Calculated properties

Compound; Space group; Method; Formation enthalpy [eV/atom]
Na2NiPdF6; Pc; r2SCAN+U; -2.31